Calculated properties

Task: estimate the DFT-HSE06 result for B on N's site next to interstitial H in h-BN [P63/mmc] (at the measured lattice, charge 0, Cs symmetry).
Answer: length of the shortest H–B bond at the defect center 1.237 Å